Computed values

When a Si atom (in Cl4Si2; bonded to Cl and Si, and to 2 O of the surface) of the adsorbed product of the step O-H* + O-Si(SiCl3)Cl2* → (O)2Si(SiCl3)Cl* + HCl (earlier: Si2Cl6 binds at O-H and loses Cl as HCl; SiCl3 = trichlorosilyl) on amorphous SiO2 with 4.1 OH per nm² (coverage 0.69 per nm²) is calculated with PBEsol ΔSCF on r2SCAN+rVV10 geometries (remark: its lab check passed, but had no case like this; one small patch, and a learned potential made the glass; the surface is metastable, as it has a lower form; the product may have lower forms), the Si 2p3/2 binding energy (referenced to the vacuum level of the adsorbate-free surface, calibrated to one measured line) is 108.36 eV and the Si 2p3/2 BE shift from the substrate signal is -0.23 eV.
When a surface Si atom (bonded to H and 2 Si, and to O of the adsorbate; 1.0 Å below the adsorbate-free surface's top heavy atom) beside reacted RuO4 (split into O2Ru (on Si) and 2 × O (on Si)) on Si(100)-(2×1) with every dimer capped by one OH and one H, the OH groups aligned on one side of the row (adsorption density 0.85 nm⁻²) is calculated with r2SCAN ΔSCF on r2SCAN+rVV10 geometries (remark: its lab check passed, but had no case like this; other products may be lower), the Si 2p3/2 binding energy (referenced to the vacuum level of the adsorbate-free surface, calibrated to one measured line) is 104.65 eV, the Si 2p3/2 BE shift from the substrate signal is 1.08 eV, the initial-state component of the Si 2p3/2 binding energy shift with respect to the substrate line is 0.38 eV and the Si 2p3/2 XPS shift due to final-state effects, measured from the substrate's own peak is 0.70 eV.